Calculated properties

Q: What does HSE give for the Li_{Zn}–Ga_{Zn} complex in IGZO [P2/m] (Ga and Zn ordered in rows, charge +1, spin 1/2, about C1 symmetry, nucleus: O with 2 Ga at 1.85 to 2.12 Å and 2 Zn at 2.05 to 2.06 Å, 2.62 Å from the atom with the most spin)?
A: The isotropic ¹⁷O HFCC is -7.99 MHz, the anisotropic part b of the ¹⁷O hyperfine interaction (A∥ = a_iso + 2b) is -11.8 MHz, the ¹⁷O C_Q is -3.09 MHz, the asymmetry parameter η is 0.41, the net unpaired spin inside the atomic Voronoi polyhedron is 0.064 electrons and the integrated s spin density inside the atomic PAW sphere is 0.002 electrons.

Task: estimate the DD-PBE0 on HSE06 geometries result for F on O's site next to Ge on Al's site in alpha-Al2O3 [R-3c] (charge -1, spin 1/2, about C1 symmetry, nucleus: O with 3 Al at 1.79 to 1.88 Å, 2.65 Å from the atom with the most spin) (remark: this charge is never the stable one).
Answer: isotropic ¹⁷O HFCC -38.3 MHz, anisotropic part b of the ¹⁷O hyperfine interaction (A∥ = a_iso + 2b) -4.93 MHz, ¹⁷O C_Q 3.07 MHz and net unpaired spin inside the atomic Voronoi polyhedron 0.044 electrons

Q: What does PBEsol on HSE06 geometries give for Au on Zr's site in monoclinic ZrO2 [P21/c] (charge 0, spin 1/2, about C1 symmetry, nucleus: O with 3 Zr at 2.08 to 2.18 Å, 2.71 Å from the atom with the most spin) (remark: this charge is never the stable one)?
A: The isotropic ¹⁷O HFCC is -1.48 MHz, the anisotropic part b of the ¹⁷O hyperfine interaction (A∥ = a_iso + 2b) is -4.95 MHz, the ¹⁷O C_Q is 0.93 MHz and the net unpaired spin inside the atomic Voronoi polyhedron is 0.030 electrons.

Q: What does PBEsol on HSE06 geometries give for Zr on Mg's site in MgO [Fm-3m] (charge 0, spin 1, about D4h symmetry, nucleus: O with 5 Mg at 1.98 to 2.12 Å and 1 Zr at 2.28 Å, 2.28 Å from the atom with the most spin, mean of 2 alike) (remark: a mean over unlike nuclei or directions)?
A: The isotropic ¹⁷O HFCC is -3.46 MHz, the anisotropic part b of the ¹⁷O hyperfine interaction (A∥ = a_iso + 2b) is 2.94 MHz, the ¹⁷O C_Q is -0.23 MHz and the net unpaired spin inside the atomic Voronoi polyhedron is 0.100 electrons.

Q: What does DD-PBE0 on HSE06 geometries give for the W_{Hf}–Sn_{Hf} complex in monoclinic hafnia [P2₁/c] (charge -2, spin 1, about C1 symmetry, nucleus: O with 2 Hf at 2.05 to 2.09 Å and 1 W at 2.08 Å, 2.08 Å from the atom with the most spin)?
A: The isotropic ¹⁷O HFCC is 2.23 MHz, the anisotropic part b of the ¹⁷O hyperfine interaction (A∥ = a_iso + 2b) is -2.76 MHz, the ¹⁷O C_Q is -3.01 MHz and the net unpaired spin inside the atomic Voronoi polyhedron is 0.081 electrons.

Q: What does r²SCAN on HSE06 geometries give for the V_{La}–F_{O} complex in hexagonal lanthana [P3̄m1] (charge -3, spin 1/2, on the O site with 4 La at a mean 2.39 Å, about Cs symmetry, nucleus: O with 4 La at 2.33 to 2.43 Å, 2.43 Å from the atom with the most spin, mean of 2 alike) (remark: in a test radical the isotropic part was over 25% off the all-electron value)?
A: The isotropic ¹⁷O HFCC is -3.95 MHz and the anisotropic part b of the ¹⁷O hyperfine interaction (A∥ = a_iso + 2b) is -3.75 MHz.

Q: What does DD-PBE0 on HSE06 geometries give for F on O's site next to La on Zr's site in HfZrO4 [Pc] (polar orthorhombic phase, Hf and Zr in alternate (001) planes, charge +1, spin 1/2, on the O site with 2 Hf and 1 Zr at a mean 2.11 Å, about C1 symmetry, nucleus: O with 1 O at 2.07 Å, 2 Hf at 2.20 to 2.33 Å and 2 Zr at 2.21 to 2.26 Å, 2.07 Å from the atom with the most spin) (remark: a lower, rearranged state exists)?
A: The isotropic ¹⁷O HFCC is -68.0 MHz, the anisotropic part b of the ¹⁷O hyperfine interaction (A∥ = a_iso + 2b) is -65.2 MHz, the ¹⁷O C_Q is -6.37 MHz and the net unpaired spin inside the atomic Voronoi polyhedron is 0.399 electrons.

Task: estimate the r²SCAN on HSE06 geometries result for the Fe_{Ga}–F_{O} complex in beta-gallium(III) oxide [C2/m] (charge 0, spin 2, on the O site with 3 Ga at a mean 1.91 Å and the Ga site with 6 O at a mean 2.00 Å, about C1 symmetry, nucleus: O with 3 Ga at 1.84 to 2.03 Å and 1 Fe at 2.13 Å, 2.13 Å from the atom with the most spin) (remark: in a test radical the isotropic part was over 25% off the all-electron value).
Answer: isotropic ¹⁷O HFCC -12.3 MHz and anisotropic part b of the ¹⁷O hyperfine interaction (A∥ = a_iso + 2b) -2.35 MHz

Q: What does PBEsol on HSE06 geometries give for the Oᵢ–Ge_{Y} complex in cubic yttria [Ia3̄] (charge +2, spin 1/2, on the Y site with 6 O at a mean 2.28 Å, about C1 symmetry, nucleus: O with 1 O at 1.44 Å and 3 Y at 2.25 to 2.39 Å, 3.45 Å from the atom with the most spin)?
A: The isotropic ¹⁷O HFCC is -1.96 MHz, the anisotropic part b of the ¹⁷O hyperfine interaction (A∥ = a_iso + 2b) is -11.6 MHz, the ¹⁷O C_Q is -17.3 MHz and the net unpaired spin inside the atomic Voronoi polyhedron is 0.065 electrons.

Task: estimate the HSE result for Mn_{Ti} in rutile (titania) (charge +1, spin 2, about C1 symmetry, nucleus: O with 3 Ti at 1.94 to 1.99 Å, 4.13 Å from the atom with the most spin, mean of 4 alike) (remark: a lower, rearranged state exists).
Answer: isotropic ¹⁷O HFCC -1.15 MHz, anisotropic part b of the ¹⁷O hyperfine interaction (A∥ = a_iso + 2b) -1.10 MHz, ¹⁷O C_Q 1.77 MHz, asymmetry parameter η 0.85, net unpaired spin inside the atomic Voronoi polyhedron 0.022 electrons and integrated s spin density inside the atomic PAW sphere 0.001 electrons

Q: What does r²SCAN on HSE06 geometries give for the P_{Si}–P_{Si} complex in zircon-type ZrSiO₄ (charge +1, spin 1/2, about Cs symmetry, nucleus: O with 1 Si at 1.61 Å and 2 Zr at 2.18 to 2.21 Å, 2.18 Å from the atom with the most spin) (remark: this charge is never the stable one; in a test radical the isotropic part was over 25% off the all-electron value)?
A: The isotropic ¹⁷O HFCC is 2.28 MHz and the anisotropic part b of the ¹⁷O hyperfine interaction (A∥ = a_iso + 2b) is -1.30 MHz.

Task: estimate the DD-PBE0 on HSE06 geometries result for the S_{O}–S_{O} complex in alpha-quartz silicon dioxide (charge +1, spin 1/2, about C2 symmetry, nucleus: O with 2 Si at 1.60 to 1.62 Å, 3.08 Å from the atom with the most spin, mean of 2 alike).
Answer: isotropic ¹⁷O HFCC 1.17 MHz, anisotropic part b of the ¹⁷O hyperfine interaction (A∥ = a_iso + 2b) -0.35 MHz, ¹⁷O C_Q -5.63 MHz and net unpaired spin inside the atomic Voronoi polyhedron 0.001 electrons

Q: What does PBEsol on HSE06 geometries give for the Ga_{Ge}–Al_{Ge} complex in rutile germania [P4₂/mnm] (charge -1, spin 1/2, about Cs symmetry, nucleus: O with 2 Ge at 1.86 to 1.87 Å and 1 Al at 1.88 Å, 2.67 Å from the atom with the most spin, mean of 2 alike)?
A: The isotropic ¹⁷O HFCC is -2.17 MHz, the anisotropic part b of the ¹⁷O hyperfine interaction (A∥ = a_iso + 2b) is -6.42 MHz, the ¹⁷O C_Q is 5.82 MHz and the net unpaired spin inside the atomic Voronoi polyhedron is 0.038 electrons.

Task: estimate the DD-PBE0 on HSE06 geometries result for the F_{O}–Al_{Ti} complex in tetragonal STO [I4/mcm] (charge +1, spin 1/2, on the O site with 4 Sr and 2 Ti at a mean 2.49 Å, about C1 symmetry, nucleus: O with 2 Ti at 1.93 to 1.99 Å and 2 Sr at 2.65 to 2.66 Å, 2.83 Å from the atom with the most spin) (remark: some of the distortion may be the host's own).
Answer: isotropic ¹⁷O HFCC -5.09 MHz, anisotropic part b of the ¹⁷O hyperfine interaction (A∥ = a_iso + 2b) -5.64 MHz, ¹⁷O C_Q -1.19 MHz and net unpaired spin inside the atomic Voronoi polyhedron 0.033 electrons

Q: What does HSE give for the S_{O}–Ag_{Zn} complex in wurtzite zinc(II) oxide (charge 0, spin 1/2, about C3v symmetry, nucleus: O with 4 Zn at 1.96 to 1.98 Å, 5.41 Å from the atom with the most spin, mean of 3 alike)?
A: The isotropic ¹⁷O HFCC is -6.36 MHz, the anisotropic part b of the ¹⁷O hyperfine interaction (A∥ = a_iso + 2b) is -2.50 MHz, the ¹⁷O C_Q is -0.57 MHz, the asymmetry parameter η is 0.43, the net unpaired spin inside the atomic Voronoi polyhedron is 0.015 electrons and the integrated s spin density inside the atomic PAW sphere is 0.001 electrons.

Q: What does DD-PBE0 on HSE06 geometries give for vanadium replacing Hf in hafnium orthosilicate [I4₁/amd] (charge 0, spin 1/2, about D2d symmetry, nucleus: O with 1 Si at 1.62 Å and 2 Hf at 2.12 to 2.26 Å, 4.04 Å from the atom with the most spin, mean of 8 alike)?
A: The isotropic ¹⁷O HFCC is -0.23 MHz, the anisotropic part b of the ¹⁷O hyperfine interaction (A∥ = a_iso + 2b) is -0.23 MHz and the net unpaired spin inside the atomic Voronoi polyhedron is 0.001 electrons.

Task: estimate the HSE result for the V_{In}–Mo_{In} complex in bixbyite indium(III) oxide [Ia3̄] (charge +1, spin 1/2, on the In site with 6 O at a mean 2.18 Å and the In site with 6 O at a mean 2.19 Å, about C1 symmetry, nucleus: O with 3 In at 2.16 to 2.30 Å, with the most spin) (remark: this charge is never the stable one).
Answer: isotropic ¹⁷O HFCC -44.7 MHz, anisotropic part b of the ¹⁷O hyperfine interaction (A∥ = a_iso + 2b) -129 MHz, ¹⁷O C_Q -14.3 MHz, asymmetry parameter η 0.18, net unpaired spin inside the atomic Voronoi polyhedron 0.891 electrons and integrated s spin density inside the atomic PAW sphere 0.012 electrons